DFT results

manganese mononitride (MnN) (P6_3/mmc) was studied in r²SCAN, where its volume equals 10.7 Å³/atom.

A (010)-oriented surface of Cs3(SH)S (P2_1/c) was studied in r²SCAN+rVV10, where its surface energy per unit area equals 0.23 J/m2.

InNb2S4 (Imm2) was studied in r²SCAN+rVV10, where its formation energy from the elements equals -1.15 eV per atom.

Interstitial Pd in sinoite (disilicon dinitride oxide) was studied in the study of a defect (r²SCAN, against HSE06's band edges), where its defect formation energy at mid-gap under the most favorable growth conditions equals 3.25 eV and its interstitial E_f at E_F = E_g/2 (elemental chemical potential) equals 3.01 eV.